Computed values

HSE06+D3(BJ) predicts that Mg on the Bi site (MgBi) in Ca2Bi2Se5 (P-3m1) (site fraction 1/8) (remark: doubtful) has a total magnetic moment per cell of 0.500 Bohr magnetons and a maximum local spin moment of 0.058 Bohr magnetons.
DFT-LDA gives the Ti2CoCu (1 1 0) surface (Fm-3m) (d_slab = 8.4 Å) a density of electronic states g(E) within roughly 0.2 eV on either side of the Fermi level of 1.081 states/eV per atom.
BEEF-vdW predicts that the Fe4ZnGa (1 1 0) surface (C2/m) (d_slab = 7.0 Å) has a density of electronic states g(E) within roughly 0.2 eV on either side of the Fermi level of 0.667 states/eV per atom, a spin polarisation near the Fermi level of -38.04 % and a maximum local spin moment of 2.422 Bohr magnetons.
r2SCAN meta-GGA gives a neutral Pd vacancy (next to 3 Ca and 6 In) in CaPdIn (P31m) (27-atom cell) an average displacement of first-nearest-neighbor atoms away from the defect site of -0.039 angstrom and a displacement d_max of the most displaced host atom of 0.182 angstrom.
GGA-PBEsol predicts that Ti2ZnO (Cmcm) has a cell volume per atom of 12.3 Å^3/atom.
r²SCAN+D3(BJ) gives the MgYPdAg (1 1 0) surface (F-43m) (d_slab = 7.2 Å) a surface energy of 1.25 J/m².
revTPSS predicts that the (1 0 0) surface of silicon (Si) (P21/m) (film thickness: 14.2 Å, termination: H) has an E_vac − E_CBM of 4.17 eV.
HSE06 hybrid DFT gives the ordered Mg0.5Cd0.25Hg0.25Se (11-20) surface (P3m1) (d_slab = 8.6 Å) a calculated minimum vertical band gap of 2.422 eV.
r2SCAN meta-GGA predicts that the YSc2Al (1 1 0) surface (P4mm) (d_slab = 7.0 Å) has a surface energy of 1.14 J/m².
GGA-PBEsol gives Ba4Zn3Al (Pmm2) a cell volume per atom of 33.4 Å^3/atom.
r2SCAN meta-GGA gives the (0001) surface of FeCuO3 (R-3) (18.2 Å film) (remark: not the ground state) a vacuum work function of 5.21 eV.
r2SCAN meta-GGA predicts that BaSr4Zn (P4/mmm) has a cell volume per atom of 48.1 Å^3/atom.
r2SCAN meta-GGA predicts that Cd4Zn2S3Te3 (P1) has a calculated maximum gap around the Fermi energy of 0.543 eV and a calculated energy separation between the highest filled and lowest empty states of 0.543 eV.
GGA-PBEsol gives Ga on the Co site (GaCo) (next to 8 Co) in Fe3Co5 (R-3m) (site fraction 1/20) (remark: doubtful) a total magnetic moment per cell of 64.02 Bohr magnetons.
WC predicts that Y3MnAl3Ge2 (P-62m) (remark: doubtful: it includes the strain energy of another functional's geometry) has an E_f of -0.69 eV atom⁻¹.
r2SCAN meta-GGA predicts that a neutral Hf-on-Re antisite defect (HfRe) (next to 6 Hf and 6 Re) in Hf9Re4O3 (P63/mmc) (32-atom host supercell) has an average displacement of first-nearest-neighbor atoms away from the defect site of 0.033 angstrom and a displacement d_max of the most displaced host atom of 0.037 angstrom.
HSE06 hybrid DFT gives In2HfO5 (Cmcm) a calculated E_gap of 4.07 eV.
HSE06 hybrid DFT gives Pb on the Cu site (PbCu) in 3R-copper(I) aluminate (x_Pb = 11.1%) (remark: doubtful: the cells may be in different spin or electronic states, so their differences needn't come from the stated change) a calculated maximum gap around the Fermi energy of 1.725 eV, a total magnetic moment per cell of 0.250 Bohr magnetons and a maximum local spin moment of 0.060 Bohr magnetons.
HISS predicts that the NiPS (0 1 0) surface (P21/c) (d_slab = 10.9 Å) (remark: doubtful) has a calculated E_gap of 0.29 eV.
r2SCAN meta-GGA gives Sc2CrF8 (C2/m) a magnetic moment per atom of 0.36 μB/atom.
rigid-ion Morse (force field) predicts that the (0 1 0) surface of strontium zinc oxide (SrZnO2) (Pnma) (d_slab = 5.0 Å) has a surface energy of 1.38 J/m².
r2SCAN meta-GGA gives LiCu2Ag2Zn4 (Immm) an average distance d_avg from Cu to the 12 nearest atoms of 2.715 angstrom.
GGA-PBEsol predicts that Zr5Se2S2 (C2/m) has an E_f of -1.33 eV atom⁻¹.
HSE06 hybrid DFT predicts that a (0001) film of TiZn3 (about 8 Å thick, with Ag for the outermost Zn) has a vacuum work function of 4.62 eV.
SevenNet-l3i5 (machine-learned potential) predicts that MoCoGe (Pnma) has a bulk modulus of 208 GPa.
PET-OMat-S (machine-learned potential) predicts that diiron silicide (Fe2Si) (P-62m) has an E_f of -0.32 eV atom⁻¹. Experimentally, Fe2Si (phase not stated) has a formation enthalpy of -77.9 kJ/mol, or -0.269 eV/atom.
r2SCAN meta-GGA predicts that Ni5PdSi3 (Amm2) has a density ρ of 7.830 g/cc, an average nearest-neighbour interatomic distance of 2.305 angstrom, an a-axis length of 2.903 angstrom, a b of 11.02 angstrom, a c of 6.419 angstrom and an average distance d_avg from Pd to the 4 nearest atoms of 2.381 angstrom.
MS0 predicts that a neutral Hg-on-Ag antisite in AgHg2I5 (P1) (32-atom cell) has a calculated maximum gap around the Fermi energy of 1.282 eV and a calculated energy separation between the highest filled and lowest empty states of 0.000 eV.
r2SCAN meta-GGA gives a neutral Se vacancy (VSe) (site 1 of 3) in La8As3Se5 (R-3m) (32-atom host supercell) an average displacement of first-nearest-neighbor atoms away from the defect site of 0.004 angstrom and a displacement d_max of the most displaced host atom of 0.034 angstrom.
HSE12s gives the Mg6Ir2Ag (0001) surface (P-3m1) (d_slab = 8.5 Å) (remark: doubtful: it includes the strain energy of another functional's geometry) a surface energy of 1.08 J/m².
DFT-LDA gives Mg on the Te site (MgTe) (site 5 of 5) in In7Te10 (R32) (site fraction 1/20) (remark: doubtful: a label or description may not fit the structure that was computed) a calculated maximum gap around the Fermi energy of 0.413 eV and a calculated energy separation between the highest filled and lowest empty states of 0.413 eV.
r2SCAN meta-GGA predicts that the RhCo4 (1 1 0) surface (I4/mmm) (d_slab = 3.6 Å) has a surface energy of 2.33 J/m².